compound; system; functional; remark; result
Al2O3-covered, cation-terminated In0.5Ga0.5As(001); "O atom (bonded to 3 Al at 1.72 to 1.86 Å; 1.7 Å into the amorphous Al2O3 from the interface) in a stack"; HSE06; "one small model of the interface; the alloy is an ordered stand-in"; intrinsic-atomic-orbital (IAO) charge of O (ground state) -0.92 e
dissociation of an isolated NHBr molecule into NBr and H⁻ upon capture of a free electron; -; CCSD(T)//ωB97X-D3(BJ); not checked against measurements; thermochemical threshold energy at 0 K 2.68 eV
Ir(111), with a quarter layer of O in fcc hollows (2×2); "C atom (bonded to 2 H and 2 C; 2.5 Å above the adsorbate-free surface's top heavy atom) of intact adsorbed Ru(EtCp)2, coverage 0.98 per nm²"; r²SCAN on r²SCAN+rVV10 geometries; "partly dissociated, with a bond stretched by over 18%; the hole is probably overscreened in this small cell"; "Bader charge of C (with the core hole, counting its charge) -1.08 e; adsorbate's gain of Bader electrons with the core hole (which overstates the charge transfer) 0.36"
clean silicon (001) surface with a 2×1 reconstruction; "reaction SiH3CH3(g) → SiH2CH3* + H* (dissociative adsorption; SiH2CH3 goes to the As atom and H to the Si atom) at the two atoms of one dimer (bare Si and bare As), slab model with a 2.36 nm² lateral cell"; r²SCAN+rVV10; -; "length of the new Si-As bond in the product 2.38 Å; length of the new H-Si bond in the product 1.49 Å"